{"compound": "ordered K₀.₄Na₀.₆Br", "space_group": "C2/m", "method": "r²SCAN", "density [g/cm³]": 2.954, "mean distance to the nearest neighbour [Å]": 2.963, "lattice constant a [Å]": 15.53, "lattice constant b [Å]": 4.357, "lattice constant c [Å]": 11.15, "β of the conventional cell [°]": 125.4}